First-principles data

a-SiO2 (4.1 OH/nm²), reaction C2F3O2* + H2 → CF3COOH + H* at a full inhibitor layer of CF3COOH (bound by CF3COOH + OH* → C2O2F3* + H2O; 3.4 per nm²), 1.45 nm² surface unit cell, gas-phase pressure of 10 Pa
functional: transition-state theory on r2SCAN+rVV10
remark: this method missed its lab check on layers' densities and losses; one patch of a glass that a learned potential made; the slab has a lower form
common logarithm of k_des in s⁻¹ for the volatile product at 250 °C: 12.8
log10 of the reactive sticking probability at 250 °C: -21.0

Si(100)-2×1 fully covered by H–Si–Si–OH dimers with the same orientation along the row, reaction O-H* + MoOCl4 → O-MoOCl3* + HCl, 1.18 nm² surface unit cell, gas-phase pressure of 10 Pa
functional: transition-state theory on HSE06-D3(BJ)//r2SCAN+rVV10
remark: not checked against measurements; other bonds change too
common logarithm of k_des in s⁻¹ for the volatile product at 250 °C: 12.8

amorphous Si3N4 with 4.3 NH2 and 4.3 NH per nm², reaction N-H* + Ru(EtCp)2 → N-Ru(EtCp)* + EtCpH (Ru(EtCp)2 = bis(ethylcyclopentadienyl)ruthenium) at a full inhibitor layer of phenol (bound by phenol → C6H5O* + H*; 1.7 per nm²), 1.16 nm² cell, gas at 10 Pa
functional: transition-state theory on r2SCAN+rVV10
remark: not checked against measurements; its edge-sharing tetrahedra may be unusually reactive; one patch of a glass that a learned potential made; the slab has a lower form; with estimated vibrations
common logarithm of k_des in s⁻¹ for the volatile product at 250 °C: 10.5
log10 of the reactive sticking probability at 250 °C: -21.4